Sn4Zr3Er2 [P2_1/c] was studied in DFT-r2SCAN, where its volume equals 24 Å³ per atom.
full-Heusler Co2ScSi was studied in DFT-r2SCAN, where its net magnetic moment equals 0.0 μB per atom.
Within RPBE, BaPdPtIn2 [P4/nmm] (remark: −0.57 eV on another face) is found to have an adsorption energy of O by RPBE of -0.02 eV.
Mg4Zn3O7 [Cmmm] was studied in DFT-r2SCAN, where its density equals 5.07 g/cm³, its energy above competing phases equals 40 meV/atom and its cohesive energy equals 4.58 eV/atom.